RuCu3Al4 [P4/mmm] was studied in MACE-MPA-0 (machine-learned potential), where its V/N equals 13.2 Å³ per atom.

Br8C10N2 [P21/c] was studied in LDA, where its formation enthalpy equals 0.36 eV/atom.

Within PBEsol, Ag3Al2Sr [P6/mmm] is found to have a V/N of 20.1 Å³ per atom.

Within r²SCAN, Mn3NiSi4Y2 [P-4m2] is found to have a net magnetization of 0.83 μB per atom.